Calculated properties

crystal  symmetry  case  theory  remark  overall reaction energy per atom removed [eV]
LaCl<sub>3</sub> (10-10) surface  -  reaction La* + 3 Cl* + pyridine(g) → La vacancy + LaCl3(py)(g) (py = pyridine) at a top La atom (originally bonded to 8 Cl), 1.96 nm² cell  RPBE//r2SCAN+rVV10  not checked against measurements  1.18
MgF2(110)  -  reaction Mg* + 2 F* + Sn(acac)2(g) → Mg vacancy + MgF(acac)(g) + SnF(acac)(g) at a top Mg atom (originally bonded to 5 F), 1.58 nm² cell  HSE06-D3(BJ)//r2SCAN+rVV10  r2SCAN+rVV10 missed its lab check on which materials etch  4.82
fluorinated m-HfO<sub>2</sub>(-111) with 18.3 F/nm²  -  reaction Hf* + 4 F* + 2 CO(g) → Hf vacancy + HfF4(CO)2(g) at a top Hf atom (originally bonded to already come out onto the surface, 6.3 Å from its site, and has 6 F), in a rebuilt form of the surface, 1.31 nm² cell  r2SCAN+rVV10  not checked against measurements; the surface has many rebuilt forms, and lower ones may exist; the surface is metastable, as it has a lower form  2.19
α-AlF3(01-12) with one added AlF3 unit  -  reaction Al* + 3 F* + SiI4(g) → AlF2I(g) + SiFI3(g) at the added Al atom (originally bonded to 5 F), 1.92 nm² cell  r2SCAN+rVV10  this method missed its lab check on which materials etch  3.26
ScF<sub>3</sub> bulk  Pm-3m  etch reaction ScF3(s) + 2 Hacac(g) → ScF(acac)2(g) + 2 HF(g)  HSE06-D3(BJ)//r2SCAN+rVV10  only r2SCAN+rVV10 has a lab check's verdict  2.46
fluorinated rutile SnO<sub>2</sub>(110) surface with F coverage of 9.3 nm⁻²  -  reaction Sn* + 4 F* + Si(CH3)3(OCH3)(g) → Sn vacancy + SnF3(OCH3)(g) + SiF(CH3)3(g) at a top Sn atom (originally bonded to 5 O and 1 F), 1.29 nm² cell  rev-vdW-DF2//r2SCAN+rVV10  r2SCAN+rVV10 missed its lab check on which materials etch; its electronic state is in doubt; sensitive to the slab's thickness  4.37
GaF<sub>3</sub>(01-12) with one added GaF<sub>3</sub> unit  -  reaction Ga* + 3 F* + 3 Al(CH3)3(g) → Ga(CH3)3(g) + 3 AlF(CH3)2(g) at the added Ga atom (originally bonded to 6 F), 2.01 nm² cell  ωB97M-V//r2SCAN+rVV10  r2SCAN+rVV10 missed its lab check on which materials etch  -0.74
fluorinated anatase TiO2(101), with 10.3 F per nm²  -  reaction Ti* + 4 F* + Hhfac(g) → Ti vacancy + TiF3(hfac)(g) + HF(g) at a top Ti atom (originally bonded to 4 O and 2 F), 1.16 nm² cell  RPBE//r2SCAN+rVV10  r2SCAN+rVV10 missed its lab check on which materials etch  1.64